Calculated properties

diffusion Monte Carlo on cohesion (with LDA's fixed nodes) run on Be₄P₂Te in P4₂/nmc finished: DMC cohesive energy = 3.54 eV atom⁻¹
r2SCAN run on NiCu6Sn in Pmmn finished: crystal density = 9.08 g/cm3, energy relative to competing phases = 15 meV per atom, energy of cohesion = 3.95 eV atom⁻¹, density of states at the Fermi level = 0.33 per eV per atom